First-principles data

CrNi2(001) slab (I4/mmm), 21.3 Å film; MVS; work function 4.48 eV
La3Rh2PtSn3(10-10) slab (P-62m), 6.5 Å film; r²SCAN; work function 2.47 eV
Ta3Mo(100) slab (Pmma), 6.9 Å film; GGA-PBEsol; work function 4.82 eV
ordered LaP0.8As0.2(001) slab (Immm), 10.6 Å film; HSE; work function 3.30 eV